Crystal; Space group; Case; Functional; Remark; Result
ordered CdSe0.2Te0.8; R3m, No. 160; on the lattice of Hg5SeTe4; PET-OMat-S (machine-learned potential); -; lowest optical phonon at the zone centre (negative if imaginary) 21.54 cm⁻¹
ordered In0.25Al0.75P; P-4m2, No. 115; -; SCAN+rVV10; -; volume 21 Å³ per atom
Ba3 In1 O1; Pm-3m, No. 221; -; PET-OMAD-S (machine-learned potential); -; "longitudinal speed of sound in a polycrystal 3.105 km/s; transverse speed of sound in a polycrystal 1.673 km/s; elastic Debye temperature 174.9 K"
B4 Ni1 W3; Cm, No. 8; +5.4% shear strain between [100] and [010]; r²SCAN; -; "density of states within about 0.2 eV of the Fermi level 0.342 states/eV per atom; energy relative to the unstrained cell 17.51 meV/atom; shear stress 10.50 GPa"
Ga1 In1 O6 Zn3; R3m, No. 160; -; PBEsol; -; lowest optical phonon at the zone centre (negative if imaginary) 52.77 cm⁻¹
LaCu3B; Pm-3m; -; WC; -; density of states within about 0.2 eV of the Fermi level 0.561 states/eV per atom
Ga1 In1 Mg1 O4; Imma, No. 74; -; LDA; -; electron effective mass 0.26 electron masses
LaPtBi2; P4/nmm; -; r²SCAN; -; lowest optical phonon at the zone centre (negative if imaginary) -52.33 cm⁻¹
ordered In0.2Al0.8N; I-4m2, No. 119; -; r²SCAN+D3(BJ); -; static dielectric constant 9
Cu1 Ga2 Ir2 Mn1 Ti2; P-4m2, No. 115; -; HSE06; -; calculated band gap 0.0 eV
Ca2 Na1 O1 Sb1; P4/mmm, No. 123; -; mBEEF; -; hole mass (harmonic mean over directions) 0.221 m_e
N3 Ta1 V2; P31m, No. 157; -; r²SCAN; -; density of states within about 0.4 eV of the Fermi level 0.488 states/eV per atom
ZrNbN2; P-6; -; PET-MAD-S 1.6 (machine-learned potential); -; lowest optical phonon at the zone centre (negative if imaginary) 197.5 cm⁻¹
TiPtS2Se2; P-3m1; -; LDA; -; volume 19 Å³ per atom
BiSeCl; P63mc; -; HSE06+D3; without LO-TO splitting; highest zone-center phonon 215 cm⁻¹
B1 Hf1 Rh3; Pm-3m, No. 221; -; MS2; -; volume 14 Å³ per atom